Sc2MnNi3 (Cmmm) by r²SCAN -> density of electronic states g(E) within roughly 0.2 eV on either side of the Fermi level 0.680 states/eV per atom, spin polarisation of the electronic states near the Fermi level -24.87 %, maximum site-projected spin moment 3.770 Bohr magnetons
TaNb3B4 (Pm-3m), +1.6% uniaxial strain along [110] by HSE06 -> density of electronic states g(E) within roughly 0.2 eV on either side of the Fermi level 0.142 states/eV per atom, strain energy per atom 3.491 meV atom⁻¹, longitudinal stress in uniaxial tension (+) or compression (−) 5.782 GPa
Mo3Ni5 (Pmm2) by GGA-PBEsol -> density of electronic states g(E) within roughly 0.2 eV on either side of the Fermi level 1.144 states/eV per atom
LaGa2 (P6/mmm), +1% uniaxial strain along [1-100] by GGA-PBEsol -> density of electronic states g(E) within roughly 0.2 eV on either side of the Fermi level 0.569 states/eV per atom, average electron speed at the Fermi level 4.422 10⁵ m/s, strain energy per atom 1.051 meV atom⁻¹, longitudinal stress in uniaxial tension (+) or compression (−) 1.469 GPa
Ti3CrC4 (R-3m) by SCAN+rVV10 -> density of electronic states g(E) within roughly 0.2 eV on either side of the Fermi level 0.316 states/eV per atom, spin polarisation of the electronic states near the Fermi level 51.39 %, maximum site-projected spin moment 1.845 Bohr magnetons
W2MoCo3 (Pmm2), +1.2% biaxial strain in the (010) plane by HSE06 (remark: doubtful: the k-mesh, or the interpolation on it, may be too coarse) -> density of electronic states g(E) within roughly 0.2 eV on either side of the Fermi level 0.640 states/eV per atom
V4Mo3Rh (P4/mmm) by r²SCAN -> density of electronic states g(E) within roughly 0.2 eV on either side of the Fermi level 0.856 states/eV per atom
Sb2InSn (P4/mmm) by r2SCAN+D3(BJ) (remark: doubtful: the k-mesh, or the interpolation on it, may be too coarse) -> density of electronic states g(E) within roughly 0.2 eV on either side of the Fermi level 0.491 states/eV per atom, average electron speed at the Fermi level 8.533 10⁵ m/s